{"formula": "BaS(100)/GeAsSe(001) heterojunction", "xc": "r2SCAN+rVV10 with HSE06 band edges", "Ev(BaS) - Ev(GeAsSe) [eV]": 0.505, "Ec(BaS) - Ec(GeAsSe) [eV]": 1.29}
{"formula": "Pnma NaMgF3(101) on Pa-3 SrN2O6(100)", "xc": "r2SCAN+rVV10 with HSE06 band edges", "Ev(NaMgF3) - Ev(SrN2O6) [eV]": -0.861, "Ec(NaMgF3) - Ec(SrN2O6) [eV]": 2.97}
{"formula": "LiCl(100)/Ca2ZnN2(001) heterojunction", "xc": "r2SCAN+rVV10 with HSE06 band edges", "Ev(LiCl) - Ev(Ca2ZnN2) [eV]": -2.78, "Ec(LiCl) - Ec(Ca2ZnN2) [eV]": 3.51}
{"formula": "Li2Te(110)/CdZnTe2(100) [zincblende (110)] heterojunction", "xc": "r2SCAN+rVV10 with HSE06 band edges", "Ev(Li2Te) - Ev(CdZnTe2) [eV]": -0.484, "Ec(Li2Te) - Ec(CdZnTe2) [eV]": 0.907}